Q: What does PBEsol give for hexagonal HfPtGa (P63/mmc)?
A: The energy of formation is -0.90 eV/atom.

Q: What does HSE06 give for cubic Ni3SnN (Pm-3m) (+1.5% (111) biaxial strain) (remark: without LO-TO splitting)?
A: The top optical phonon is 537 cm-1.